First-principles data

B3LYP-D4/C-PCM predicts that the second transition state in the aqueous cleavage of the Ge-N bond of Ge(OH)3-NHGeH3 (a cluster model of germanium oxynitride) by water (3 further explicit waters, in pure water, associative path; at this point: Ge-N breaks) has a Ge–N_LG distance (LG: leaving group) of 3.181 angstrom and a magnitude of the unstable-mode frequency of 82 cm⁻¹.